DFT results

A neutral lanthanum self-interstitial in ordered LaNi2In0.5Ga1.5 in P-4m2, no. 115 (30-atom cell) was studied in PBEsol, where its DOS within ~0.4 eV of EF equals 0.613 states/eV per atom. Within HSE06, gallium-site aluminum (12-fold site) in UPtGa5 in P4/mmm, no. 123 (20% Al) (remark: not the ground state) is found to have a DOS within ~0.4 eV of EF of 0.314 states/eV per atom, a spin polarization around the Fermi energy of -5.76 %, a total magnetization of the cell of 1.995 μ_B and a maximum site-projected spin moment of 1.890 μ_B. Mn2CoFe3 in P-3m1, no. 164 was studied in MEAM (force field), where its polycrystalline shear wave velocity equals 3.018 km s⁻¹ and its Debye characteristic temperature from elastic data equals 441.7 K. TaMo6 in I4/mmm, no. 139 was studied in SevenNet-0 (machine-learned potential), where its lowest ω_opt(Γ) (< 0 if imaginary) equals 49.74 cm^-1. Indium-site magnesium (site 2 of 4) in In4Ga3P3Sb4 in P1, no. 1 (1 in 8) was studied in PET-MAD-S 1.6 (machine-learned potential), where its substitutional energy equals 0.01 eV. Within PBEsol, a neutral Ni-on-Sc antisite in ScNi3B2 in Imma (36-atom cell, from the pure elements) is found to have a defect formation enthalpy ΔHf of 1.67 eV. Cd4AsSe2I in I-42m, no. 121 was studied in PET-OMat-S+D3(BJ) (machine-learned potential), where its compression modulus equals 40 GPa. In3As2Sb in Cmc21, no. 36 was studied in HISS, where its theoretical min. direct gap equals 0.382 eV and its hole effective mass mh* harmonically averaged over directions equals 0.077 mₑ.